r²SCAN predicts that RuLaGe in I4/mmm has a closest Ru–Ge contact distance of 2.60 Å and a closest La–Ru contact distance of 3.00 Å. r²SCAN predicts that PtPd15Ni4 in P4/mmm has a closest Ni–Pd contact distance of 2.69 Å, a shortest Pd–Pd distance of 2.71 Å and a closest Pd–Pt contact distance of 2.73 Å. r2SCAN+rVV10 gives Rb3Mg2NpSe6 in C2/m a closest Np–Se contact distance of 2.77 Å, a closest Mg–Se contact distance of 2.79 Å and a closest Rb–Se contact distance of 3.38 Å. r2SCAN+rVV10 predicts that La6As3TeSe2 in C2/m has a closest La–As contact distance of 2.99 Å, a closest La–Se contact distance of 3.11 Å and a closest La–Te contact distance of 3.21 Å.